* Si [Fd-3m], ordered alloy with Zn substituting for 1 of 16 Si atoms, neutral Si15Zn supercell, space group F-43m, (111)[11-2] shear, all other stress components relaxed: r²SCAN strain energy (at 21% shear strain) 97.0 meV/atom, strain energy (at 24.5% shear strain) 129.3 meV/atom, strain energy (at 28% shear strain) 163.8 meV/atom, strain energy (at 31.5% shear strain) 200.0 meV/atom, strain energy (at 35% shear strain) 237.5 meV/atom, strain energy (at 38.5% shear strain) 274.3 meV/atom